Relaxed structures from a DFT study of the aqueous cleavage of the Al-As bond of AlCl2(H2O)-AsH2 (a cluster model of AlAs) by HF; 3 further explicit waters

They can include metastable forms and fragments. Learned potentials proposed many of the starting structures.

The reactants' complex (1 Al, 1 As, 2 Cl, 1 F, 11 H and 4 O atoms, singlet), relaxed in B3LYP-D4 in a continuum of water:
20
pbc="F F F"
O -1.087 0.486 0.812
Al -0.017 -0.111 2.184
Cl 0.682 1.728 3.118
Cl -1.402 -1.14 3.511
As 1.812 -1.422 1.24
F -0.082 -1.217 -2.717
O -2.004 -1.295 -0.793
O 1.537 0.29 -1.766
O 0.014 2.338 -0.73
H -0.726 1.226 0.239
H -1.487 -0.214 0.177
H 2.489 -1.739 2.567
H 1.038 -2.734 1.193
H 0.616 -0.573 -2.315
H -1.376 -1.315 -1.55
H -2.865 -1.066 -1.175
H 1.908 -0.151 -0.975
H 1.047 1.075 -1.416
H -0.564 2.792 -1.364
H 0.467 3.043 -0.238

The products' complex (1 Al, 1 As, 2 Cl, 1 F, 11 H and 4 O atoms, singlet), relaxed in B3LYP-D4 in a continuum of water:
20
pbc="F F F"
O 0.404 -0.362 -0.671
Al 1.021 -0.157 1.002
Cl 2.425 1.466 1.013
Cl -0.599 0.158 2.379
As -1.281 3.657 0.794
F 1.795 -1.629 1.367
O 0.939 -4.059 0.37
O -0.688 1.607 -1.913
O -0.457 -2.629 -1.462
H -0.019 0.41 -1.189
H -0.07 2.051 -2.515
H -1.658 5.13 0.719
H -2.366 3.319 1.806
H 1.351 -3.274 0.784
H -0.881 2.27 -1.214
H 1.678 -4.572 0.008
H -0.209 3.872 1.851
H 0.021 -1.261 -1.001
H 0.002 -3.252 -0.839
H -1.406 -2.744 -1.292

An intermediate (1 Al, 1 As, 2 Cl, 1 F, 11 H and 4 O atoms, singlet), relaxed in B3LYP-D4 in a continuum of water:
20
pbc="F F F"
O -0.466 1.272 -0.165
Al -1.597 0.115 0.851
Cl -0.771 0.932 2.751
Cl -3.393 1.068 -0.009
As -0.365 -1.832 -0.425
F -2.431 -1.215 1.605
O -0.862 1.198 -2.79
O 2.125 0.958 0.134
O 1.956 -0.859 2.187
H -0.619 1.272 -1.156
H 0.533 1.187 -0.036
H -1.205 -2.645 -1.377
H 0.825 -1.565 -1.307
H 0.185 -2.954 0.417
H -1.445 1.907 -3.105
H -0.036 1.319 -3.286
H 2.576 1.745 0.477
H 2.173 0.291 0.864
H 1.686 -1.717 1.822
H 1.132 -0.48 2.547

An intermediate (1 Al, 1 As, 2 Cl, 1 F, 11 H and 4 O atoms, singlet), relaxed in B3LYP-D4 in a continuum of water:
20
pbc="F F F"
O -0.771 -1.24 0.031
Al 0.901 -0.313 -0.26
Cl 2.69 1.008 -0.72
Cl 1.991 -2.304 -0.266
As 0.51 -0.667 -2.902
F -2.39 0.535 0.687
O -0.27 1.238 -0.449
O -1.056 0.657 2.923
O 1.077 -0.051 1.634
H -0.748 -2.066 0.539
H -1.55 -0.667 0.352
H -0.381 -1.795 -3.368
H 1.72 -0.985 -3.746
H -1.682 0.68 2.15
H -0.07 0.438 -3.754
H -1.178 1.151 -0.004
H 0.106 2.104 -0.222
H -1.02 1.565 3.26
H 1.852 0.449 1.939
H 0.271 0.262 2.176

An intermediate (1 Al, 1 As, 2 Cl, 1 F, 11 H and 4 O atoms, singlet), relaxed in B3LYP-D4 in a continuum of water:
20
pbc="F F F"
O 1.739 -0.673 0.831
Al 0.59 0.844 0.54
Cl 0.278 1.151 2.799
Cl 2.303 2.349 0.394
As -1.11 2.932 0.108
F 0.543 0.536 -1.197
O -0.881 -1.666 -1.666
O -1.045 -0.279 0.629
O 1.015 -2.968 -0.173
H 1.713 -3.386 -0.7
H 0.324 -2.696 -0.82
H -1.114 3.615 -1.242
H -0.942 4.169 0.96
H 1.479 -1.578 0.449
H -1.23 -0.743 1.461
H -1.54 -1.794 -2.365
H -2.607 2.779 0.263
H -1.181 -0.913 -0.121
H 2.036 -0.821 1.743
H -0.37 -0.859 -1.892

A reactant or product on its own (1 F, 7 H and 3 O atoms, singlet), relaxed in B3LYP-D4 in a continuum of water:
11
pbc="F F F"
F -2.016 0.197 0.092
O 1.498 -0.052 -0.104
O -0.111 0.711 1.627
O -0.379 -0.5 -1.664
H -1.12 -0.256 -0.998
H 2.045 0.688 -0.422
H -0.142 0.127 2.401
H -0.95 0.508 1.076
H 0.898 0.298 0.711
H -0.489 -1.443 -1.864
H 0.766 -0.278 -0.854

A reactant or product on its own (1 Al, 2 Cl, 1 F, 2 H and 1 O atoms, singlet), relaxed in B3LYP-D4 in a continuum of water:
7
pbc="F F F"
O -0.763 0.209 -0.832
Al 0.547 -0.018 0.459
F 1.962 0.114 -0.445
Cl 0.273 1.58 1.85
Cl 0.331 -1.952 1.346
H -0.633 -0.11 -1.745
H -1.717 0.176 -0.633
